First-principles data

According to DFT (PBEsol), C_i in alpha-Al2O3 (charge +4) has a d(C–O) for the 3 closest O atoms of 1.30 Å and a longitudinal force constant Φ_L(C–O) for the 3 O atoms nearest to C of 34.0 eV/Å².